Compound, Symmetry, Case, Theory, Remark, Result, expt.
Nb6AlSb, "Pm-3, #200", -, DFT (PBE), doubtful: it includes the strain energy of another functional's geometry, energy of formation -0.23 eV/atom, -
La2NiZnO6, "R-3, #148", under uniaxial strain of -1.5% in the [0001] direction, MACE-MPA-0 (machine-learned potential), -, "energy relative to the unstrained cell 1.603 meV/atom; uniaxial stress, positive in tension -2.883 GPa", -
Cu2GaScSe4, "I-4, #82", -, PET-OMat-S (machine-learned potential), -, lowest optical phonon at the zone centre (negative if imaginary) 51.20 cm⁻¹, -
Pb4AsTe2Br, "P1, #1", P1 configuration, DFT (PBE), doubtful: the gap is so narrow that the bands may be inverted, hole mass (harmonic mean over directions) 0.129 m_e, -
GeSi2N4, P21/m, +1.5% biaxial strain in the (001) plane, DFT (PBEsol), -, lattice constant a 7.858 Å; lattice constant b 3.009 Å; lattice constant c 7.734 Å; density 3.887 g/cm³; mean distance to the nearest neighbour 1.755 Å; shortest distance from Ge to its first shell of neighbours 1.825 Å, -
CrTeO6, "P4mm, #99", under an applied pressure of 20 GPa, rev-vdW-DF2, doubtful: the gap is so narrow that the bands may be crossed or inverted, calculated band gap 0.06 eV, -
ordered TiSi0.5Ge0.5, "P21/m, #11", -, DFT (PBEsol), -, lattice constant a 5.022 Å; lattice constant b 3.633 Å; lattice constant c 13.42 Å; density 5.420 g/cm³; mean distance to the nearest neighbour 2.500 Å; β of the conventional cell 100.4 °, -
CuAlSSe, "R3m, #160", -, r2SCAN meta-GGA, -, volume 20.2 Å³/atom, -
Cu2O, "Pn-3m, #224", -, DFT (PBEsol), -, elastic constant C44 4.69 GPa; Poisson's ratio (Hill average) 0.479; longitudinal speed of sound in a polycrystal 4.686 km/s, "C44 13.6 GPa (cuprite, 293 K), Poisson's ratio 0.453 (Cu2O type, 293 K, Hill average from single-crystal elastic constants, ultrasonic pulse), longitudinal speed of sound 4.5 km/s (single crystal)"
ordered SnS1.5Se0.5, "P3m1, #156", (0001) plane strained biaxially by +2%, PET-OMat-S+D3(BJ) (machine-learned potential), -, "energy relative to the unstrained cell 7.030 meV/atom; mean in-plane stress, positive in tension 2.421 GPa", -
LiNbO3, "Pna21, #33", -, DFT-LDA, doubtful: it includes the strain energy of another functional's geometry, energy of formation -2.89 eV/atom, "LiNbO3 (hexagonal, R3c): formation enthalpy -1365.2 kJ/mol (298 K)"
Ca3MgF8, Cmmm, -3% biaxial strain in the (010) plane, DFT (PBEsol), -, "energy relative to the unstrained cell 15.43 meV/atom; mean in-plane stress, positive in tension -6.809 GPa", -